- α-cristobalite SiO2(101) with 4.9 Q³ silanols/nm², B atom (in a molecule with no bond to the surface; bonded to 3 N) of intact adsorbed B(NMe2)3, adsorbate coverage of 0.61 per nm²: HSE06 ΔSCF on r2SCAN+rVV10 geometries (remark: its lab check passed, but had no case like this) BE(B 1s) relative to E_vac of the surface prior to adsorption (single-line experimental calibration) 196.10 eV
- Si(100)-(2×1) with two H atoms per dimer, one at each end, C atom (in C4H10O2Sb; bonded to 2 H, O and C; one of 2 alike) of the adsorbed product of the step Si-H* + Sb(OEt)3 → Si-Sb(OEt)2* + EtOH, adsorbate coverage of 0.85 per nm²: PBEsol ΔSCF on r2SCAN+rVV10 geometries (remark: its lab check passed, but had no case like this; the product may have lower forms; less sure, as electrons probably drifted into a level that the hole pulls down) BE(C 1s) relative to E_vac of the surface prior to adsorption (single-line experimental calibration) 290.60 eV
- hydroxyl-terminated wurtzite ZnO(0001) with bridging OH at a surface density of 5.6 nm⁻², surface O atom (bonded to 2 H and Zn; donating 2 H bonds to O; 0.6 Å above the adsorbate-free surface's top heavy atom) beside reacted Si2Cl6 (split into Cl5Si2 (on O) and Cl (on Zn)), adsorbate coverage of 0.92 per nm²: PBEsol ΔSCF on r2SCAN+rVV10 geometries (remark: its lab check passed, but had no case like this; the slab has an unscreened polarization field; the slab's own field lowers the top's lines by roughly 0.2 eV against the substrate's; other products may be lower) BE(O 1s) relative to E_vac of the surface prior to adsorption (single-line experimental calibration) 535.90 eV, XPS chemical shift of O 1s from the substrate component 2.38 eV
- beta-SiC, diffusion of the Ge(Si)-V(Si) complex, path: the lowest for long-range travel, charge -1: r2SCAN (remark: a change of spin could lower the barrier; a rival form or path lies close; not checked against measurements) E_m(ΔV/V_0 = -1.5%, hydrostatic strain) 3.698 eV, E_m(ΔV/V_0 = +1.5%, hydrostatic strain) 3.702 eV, lowest migration barrier over all orientations under -2% biaxial strain in the (001) plane 3.415 eV, lowest migration barrier over all orientations under +2% biaxial strain in the (001) plane 3.498 eV, activation energy for migration in the most favorable orientation, uniaxially stressed along [110] to -1% strain 3.567 eV, activation energy for migration in the most favorable orientation, uniaxially stressed along [110] to +1% strain 3.653 eV
- CF4/β-Si3N4(0001) adsorption system, bare surface, coverage 0.67 per nm², reacted: split into CF2 (on N) and 2 × F (on Si), 2 C-F bonds opened: ωB97M-V//r2SCAN+rVV10 (remark: not checked against measurements; the surface is metastable, as it has a lower form; other products may be lower) reactive adsorption energy E_ads vs. gas-phase adsorbate (more negative = stronger binding) -5.64 eV
- Cu substituting for Ni at the symmetric Σ3 [1-10] tilt grain boundary with (111) boundary plane in fluorite NiSi2, areal solute density 1/0.88 nm⁻²: PBEsol (remark: not checked against measurements) Rice-Wang change in cleavage work per impurity atom (negative when embrittling), impurity at its minimum-energy site on either cleaved surface 0.32 eV
- CCHCHCHCCHCHC* → CCHCHCCCHCHC* + H* on Pt(111): harmonic transition-state theory on r2SCAN+rVV10//rev-vdW-DF2 (remark: the same calculation in rev-vdW-DF2 missed its lab check on barriers) 200 °C forward rate constant, log10(k/s⁻¹) 5.7, 300 °C forward rate constant, log10(k/s⁻¹) 7.0, 400 °C forward rate constant, log10(k/s⁻¹) 8.0, log10 of the reverse rate coefficient in s⁻¹ per surface site at 300 °C, for unit coverages of the reacting species 5.9
- amorphous phase of InGaZnO4 (270 K/ps quench), O atom (bonded to 2 Ga and 1 Zn; 2.64 Å from the defect) at an O vacancy with one H 2.1 Å away (charge -1; as H on metal; the missing O was bonded to 1 Ga and 3 Zn; the metals nearest to the vacant site are Ga at 1.7 Å, Zn at 1.8 Å, Zn at 2.0 Å, Zn at 2.6 Å and Zn at 2.7 Å): r2SCAN (remark: not checked against measurements; a learned potential made the glass; it may ionize in a larger cell; metals trap two of the electrons, and in HSE06 such forms are almost never as stable as charge +1; includes a lasting rearrangement of the glass; without the cell's charged background, about 0.2 eV higher per unit of positive charge; with the core hole its sign may differ) initial-state O 1s binding energy relative to the average for oxygen in the defect-free film -0.39 eV, initial-state contribution to the O 1s binding energy shift, referenced to the same atom with no defect present -0.46 eV
- Si-N cleavage reaction in silicon nitride wet etching by aqueous H2F3⁻ (model cluster Si(OH)3-NHSi(OH)3), 3 additional explicit waters, etchant concentration 1 mol/L, associative mechanism, alternative to the lowest-energy path located: ωB97M-V/C-PCM//B3LYP-D4 (remark: this method missed its lab check; ωB97M-V's Si-N barriers are far below those from measured etch rates) Gibbs free energy barrier at 25 °C (largest rise from the reactants or any preceding minimum) 46.9 kJ/mol
- C (Fd-3m, cubic), substitutional boron impurity next to a substitutional boron impurity, charge -1, spin 1/2, about D3d symmetry, nucleus: C with 4 C at 1.53 to 1.54 Å, 3.81 Å from the atom with the most spin, mean of 6 alike: HSE06 isotropic HFCC for ¹³C 4.05 MHz, anisotropic ¹³C HFC A_aniso (A∥ = A_iso + 2A_aniso) 0.96 MHz, Voronoi spin population of the atom 0.006 electrons, net s-electron spin within the atom's projector augmented-wave sphere 0.001 electrons, integrated p spin density inside the atomic PAW sphere 0.003 electrons
- indium zinc oxide (amorphous, 1 In per 1 Zn), O atom (bonded to 1 In and 3 Zn at 2.02 to 2.23 Å), pristine structure from quench run 6: r2SCAN (remark: such values missed their lab check; a learned potential made the glass) ¹⁷O quadrupole coupling C_Q (eQV_zz/h) 3.17 MHz, η_Q 0.76
- migration of O interstitials along the (113) twin boundary in TiSi2 with the C54 structure, conventional cell with a the shortest and c the longest edge: RPBE (remark: not checked against measurements) activation energy for migration along [1-10] 1.62 eV, migration energy in the plane, orthogonal to [1-10] 1.62 eV, lowest activation energy for migration along the boundary minus that in the bulk 1.27 eV, migration barrier in the easiest direction minus the bulk's, plus the segregation energy -0.69 eV
- zinc-blende SiGe (F-43m), Au on Si's site, an ordered alloy, charge 0, spin 1/2, about Cs symmetry, nucleus: Si with 4 Ge at 2.40 to 2.42 Å, 4.5 Å from the atom with the most spin, mean of 2 alike: HSE06 (remark: not the lowest state that a search found; the ground state is unsure; sensitive to the k-mesh) Voronoi spin population of the atom 0.009 electrons, net s-electron spin within the atom's projector augmented-wave sphere 0.001 electrons, integrated p spin density inside the atomic PAW sphere 0.005 electrons, N_d↑ − N_d↓ in the atom's PAW sphere -0.001 electrons
- bare Ta(110) surface, ordered monolayer of the carboxylic acid C7H6O2 (R-COOH → RCOO* + ½ H2, R = phenyl), coverage 4.35 molecules nm⁻², 2 per surface cell: BEEF-vdW on rev-vdW-DF2 geometries (remark: not checked against measurements) substrate work function before coating 5.00 eV
- amorphous phase of In-Ga-Zn-O with 3:1:1 cation stoichiometry, O atom (bonded to 2 In and 1 Ga; 3.30 Å from the defect) at an O vacancy (charge +2; the missing O was bonded to 3 In and 1 Zn; nearest metals In at 2.2 Å, In at 2.4 Å, Zn at 2.7 Å, In at 2.7 Å and Zn at 2.9 Å): HSE06 on r2SCAN geometries (remark: such values missed their lab check; a learned potential made the glass) ¹⁷O quadrupole coupling C_Q (eQV_zz/h) 5.74 MHz
- atomic Cl adsorbed on Ni/Si-terminated NiSi(111) precovered with 3.5 N(CH3)2 per nm², 1.16 nm² cell: rev-vdW-DF2 (remark: this method missed its lab check on clean surfaces) binding energy to the surface (negative if bound) -3.50 eV, weakening of adsorption relative to the clean surface (positive if weaker) 0.34 eV
- monoclinic ZrO2 (P2_1/c, monoclinic), tantalum at the zirconium position next to lanthanum at the zirconium position, charge -1, spin 1/2, about C1 symmetry, nucleus: O with 3 Zr at 2.09 to 2.36 Å, 1 Ta at 2.23 Å and 1 O at 2.39 Å, 2.23 Å from the atom with the most spin: r2SCAN on HSE06 geometries (remark: in a test radical the isotropic part was over 25% off the all-electron value) isotropic ¹⁷O HFCC -2.84 MHz, uniaxial hyperfine constant b of the oxygen-17 nucleus (A∥ = a + 2b) -3.01 MHz
- low-k organosilicate glass (SiCOH) with a 1:1 CH3:Si ratio (Si22C22O33H66 supercell), reaction Si-CH3 + H2S → Si-SH + CH4 of one molecule with one Si-CH3 bond, at a typical Si–C linkage of 1.85 Å, target Si bonded to 3 O and 1 C, leaving C to 3 H and 1 Si, with Si–C–X angles of 110°, 111° and 112°: PBE0-D3(BJ) on r2SCAN+rVV10 geometries (remark: not checked against measurements; the glass is a bond-switching model) pre-reaction complex (PRC) formation energy from the free gas molecule and the empty glass host -0.44 eV
- reaction Ru(C6H6)(chd)* → Ru(chd)* + C6H6* on Ru(0001) precovered with 7.5 CO per nm², 1.59 nm² cell, chd: 1,3-cyclohexadiene: harmonic transition-state theory on optB88-vdW//rev-vdW-DF2 (remark: the same calculation in rev-vdW-DF2 missed its lab check on clean surfaces' barriers; the path may rise further; only an estimate, as no saddle converged; may be too fast, as any rise to the separated fragments isn't counted) 200 °C forward rate constant, log10(k/s⁻¹) 3.5, 300 °C forward rate constant, log10(k/s⁻¹) 5.0, 400 °C forward rate constant, log10(k/s⁻¹) 6.0
- MgO (Fm-3m), B on Mg's site next to Ti on Mg's site, charge +3, Cs symmetry: RPBE at r2SCAN's lattice ⟨d(B–O)⟩ over 3 O neighbors of the defect B 1.416 Å
- monoclinic HfO2 (P21/c), F on O's site next to In on Hf's site, on the O site with 3 Hf neighbours at a mean 2.08 Å, net spin 1 μB at charge -1 and 0 μB at charge -2: DD-r2SCAN (remark: one charge is never the lowest (negative U); it has rearranged away from the named sites) total mass-weighted distortion ΔQ (-1/-2) 12.82 amu^½ Å, maximum displacement of any atom between the q = -1 and q = -2 geometries 1.72 Å
- first transition state in the aqueous cleavage of the Zr-O bond of Zr(OSiH3)2(OH)-OSiH3 (a cluster model of a silicate of Zr) by HF, 3 further explicit waters, etchant at 1 mol/L, a path on which the metal first binds the new group; at this point: Zr-F forms: ωB97M-V/SMD//B3LYP-D4 Zr-O WBO (bond to leaving group) 0.82, charge of the central Zr in Knizia's intrinsic atomic orbital scheme 1.74 e, IAO charge on the leaving O -0.92 e, Wiberg bond index of the forming Zr–F bond 0.14
- bare Ir(111) surface, ordered monolayer of the phosphonic acid C6H7O3P (R-PO(OH)2 → RPO3* + H2, R = phenyl): BEEF-vdW on rev-vdW-DF2 geometries (remark: this kind of calculation missed its lab check) grafting density σ with minimum energy per molecule (σ = 3.93, 4.49 or 5.24) 3.93 molecules/nm²
- SiH4* → SiH3* + H*, Co/Si-terminated CoSi(100), 2.6 acac nm⁻² precoverage, 1.56 nm² cell, acac: acetylacetonate: RPBE//rev-vdW-DF2 (remark: the barrier may be too high, as the path starts above the reactants' lowest state; the clean surface's cell may differ in width; the clean surface's value is doubtful) ΔE_TS relative to the clean surface (gas-phase reference for both) 0.69 eV
- indium gallium oxide (amorphous, 1 In per 5 Ga), O atom (bonded to 3 Ga; 3.64 Å from the defect) at an O vacancy (charge 0; the missing O was bonded to 3 Ga; nearest metals Ga at 1.9 Å, Ga at 2.2 Å, Ga at 2.4 Å, Ga at 2.6 Å and Ga at 3.9 Å): r2SCAN (remark: not checked against measurements; a learned potential made the glass; with the core hole its sign may differ) initial-state O 1s binding energy relative to the average for oxygen in the defect-free film -0.19 eV, initial-state contribution to the O 1s binding energy shift, referenced to the same atom with no defect present -0.12 eV
- the reaction Mo(C6H6)(CO)3* → Mo(CO)3* + C6H6* on Mo(110) precovered with 11.4 H per nm², 1.75 nm² cell: harmonic transition-state theory on rev-vdW-DF2 (remark: this method missed its lab check on clean surfaces' barriers; the surface itself rearranges; only an estimate, as no saddle converged; may be too fast, as any rise to the separated fragments isn't counted) 200 °C forward rate constant, log10(k/s⁻¹) -32.7, 300 °C forward rate constant, log10(k/s⁻¹) -24.6, 400 °C forward rate constant, log10(k/s⁻¹) -18.9, common logarithm of the reaction probability per surface collision from the gas phase at 300 °C, layer blocking not included -5.4
- MgSiO3 in the amorphous state, reaction Mg-O + HCl → Mg-Cl + H-O of one molecule with one Mg-O bond, one Mg–O bond (3.71 Å, chosen for a low saddle-point energy), Mg under attack 5-fold coordinated by O, leaving O shared by 2 Si and 1 Mg at 66°, 116° and 143° to the bond: PBE0-D3(BJ) on r2SCAN+rVV10 geometries (remark: a learned potential made the glass) calculated supercell bandgap at the Γ point prior to insertion of the molecule 6.10 eV
- Si at the Σ3 (112)[1-10] symmetric tilt grain boundary (coherent twin) in bcc W, substituting for W, 1.36 solute atoms per nm²: LAK + Landauer transport (remark: the same calculation in r2SCAN missed its lab check on pure metals' clean boundaries; the functionals differ widely on the added resistance; may not be converged) solute contribution to the specific grain boundary resistance 0.24 fΩ m², resistance-area product 1.35 fΩ m², average probability of electron reflection 49.6 %, Landauer–Büttiker conductance per unit area 0.3687 ×10¹⁵ S/m²
- first transition structure for H3O⁺-assisted scission of the Zr-O bond of Zr(OH)3-OZr(OH)3, a molecular model of ZrO2, by HF in water, 3 further explicit waters, etchant at 1 mol/L, its parts already together, a path on which the metal first binds the new group; at this point: Zr-F forms: ωB97M-V/SMD//B3LYP-D4 Zr-O WBO (bond to leaving group) 0.85
- oxidative addition reaction IrH(PF3)3 + SiH2Cl2 → IrH(SiH2Cl)Cl(PF3)3 in the gas phase: PBE0-D3(BJ)//ωB97X-D3(BJ) (remark: the same calculation in ωB97M-V missed its lab check on transition metals' reaction enthalpies; the path may end in a higher isomer of the product) ΔH_rxn at 298 K -74.7 kJ/mol
- vapor-phase conversion of WOF4 and GeH4 into WH(O)F3 and GeH3F by exchange of ligands: ωB97X-D3(BJ) R_W–F (reacting bond in reactant 1) 1.85 Å, MBO of the reacting W–F bond in reactant 1 1.02, q_Hirshfeld(W) in the first reactant 1.01 e, R_Ge–H (reacting bond in reactant 2) 1.53 Å, BO_Mayer(Ge–H) of the reacting bond in reactant 2 0.96, charge on the germanium centre in the second reactant by Hirshfeld partitioning 0.24 e
- amorphous phase of In-Ga-Zn-O with 1:4:1 cation stoichiometry, H atom (neighbours Ga at 1.57 Å (which has 3 O); nearest O at 2.39 and 2.70 Å) at an O vacancy holding one H (charge 0; as H on metal; the missing O was bonded to 3 Ga; nearest metals Ga at 1.8 Å, Ga at 2.1 Å, Ga at 2.3 Å, Zn at 2.8 Å and Ga at 3.1 Å): HSE06 on r2SCAN geometries (remark: a learned potential made the glass; this form is never the stable one in HSE06) s-channel spin population in the atom's projector augmented-wave sphere 0.001 electrons